Calculated properties

PBEsol on r²SCAN geometries predicts that interstitial Cu in a-SiCN:H with 39 at.% H (energetically preferred site of each cell, arithmetic mean over cells) (remark: not checked against measurements; the glass is a bond-switching model; an electronic state is unsure; inside a band) has a (+2/+1) CTL above the VBM of -0.66 eV.

rev-vdW-DF2 predicts that SiH2N(CH3)2* dissociation into N(CH3)2* and SiH2* on Mo(321) has a N-Si separation at the saddle point for the dissociating bond of 2.41 Å, an abs(ν_imag) at the TS, rigid slab of 187 cm^-1, a q_ads(TS), net Bader charge of -0.73 e and a zero-point vibrational energy correction to the forward reaction barrier of -0.04 eV.

r2SCAN gives carbon (space group #227) (under uniaxial strain perpendicular to (100), in-plane lattice parameters fixed) an interatomic distance for the most elongated C–C neighbor pair under 15% tensile strain of 1.622 Å, an interatomic distance for the most elongated C–C neighbor pair under 18% tensile strain of 1.639 Å, an interatomic distance for the most elongated C–C neighbor pair under 21% tensile strain of 1.656 Å, an interatomic distance for the most elongated C–C neighbor pair under 24% tensile strain of 1.673 Å, an interatomic distance for the most elongated C–C neighbor pair under 27% tensile strain of 1.691 Å and an interatomic distance for the most elongated C–C neighbor pair under 30% tensile strain of 1.709 Å.

scalar-relativistic ωB97M-V gives an isolated neutral Tc–Cd atom pair (zero of energy at infinitely separated atoms, lowest electronic state obtained) (remark: not checked against measurements) a V(r = 0.35 Å) of 8225.3 eV, a V(r = 0.4 Å) of 5637.1 eV, a V(r = 0.45 Å) of 4019.5 eV, a V(r = 0.5 Å) of 2969.9 eV, a V(r = 0.6 Å) of 1702.9 eV and a V(r = 0.7 Å) of 991.3 eV.

PBEsol predicts that monoclinic (P21/c) Hf0.5Zr0.5O2 with Ti on 12.5% of the cation sites (clamped to the polar phase's (111) plane at 0% biaxial strain, in its own lowest orientation, one quasi-random Hf14Zr14Ti4O64 cell) (remark: not checked against measurements; the monoclinic phase is strongly distorted) has a shortest lattice parameter of the pseudocubic cell of 5.037 Å, a median of the three pseudocubic lattice parameters of 5.134 Å and a long-axis lattice parameter of the pseudocubic cell of 5.371 Å.

LDA predicts that Pca21-phase ZrO2 in which Ge fills adjacent cation planes normal to a in turn, on 12.5% of the cation sites (supercell of Zr28Ge4O64, σ_ij = 0 for all components) (remark: not checked against measurements) has a B_H of 210 GPa and a VRH shear modulus of 98 GPa.

r²SCAN+rVV10 predicts that a free-standing (01-11) film of 6 cation layers cut from hexagonal (P-3m1) La2O3 (indexed on a 3.9 × 3.9 × 6.1 Å cell, 2×1 cell, with 1 × (O replaced by 2 F) on each face per 55 Å² cell) (remark: not checked against measurements; the k-mesh can miss a band edge) has an ionization energy averaged over both surfaces of 5.89 eV, a depth of the conduction band minimum below the vacuum level, averaged over both faces of 1.63 eV and a computed band gap (counting any surface states) of 4.3 eV.

ωB97M-V//ωB97X-D3(BJ) predicts that the gas-phase dissociation CHF2CF2CHF2 → CHF2CF2 + CHF2 (parent molecule: 1,1,2,2,3,3-hexafluoropropane) (remark: not checked against measurements) has a ΔE_diss(0 K) of 3.99 eV.